AlB12C2 (R-3m): calculated and measured properties

### Lattice constant a
| source | value | notes |
|---|---|---|
| PBEsol | 5.608 Å | calculated |
| expt. | 5.63 Å | rhombohedral, hexagonal axes |